crystal	system	functional	remark	distance from Ag to its nearest atom [Å]
interstitial Ag in amorphous La2Si2O7	charge +2 e, most stable site in each amorphous cell, cell-averaged	DFT (r2SCAN)	this method missed its lab check; a learned potential made the glass	2.05
an extra Ag atom in amorphous SiOCN with 11% H	charge -1, mean over cells' lowest sites	DFT (r2SCAN)	this method missed its lab check; the glass is a bond-switching model	1.78